Computed values

K2GeF6 (Fm-3m) by r²SCAN → Debye temperature Θ_D from the average sound velocity 256.0 K
Cu8Co (I4/mmm) by PET-OMat-S (machine-learned potential) → ΔE_f 0.1 eV/atom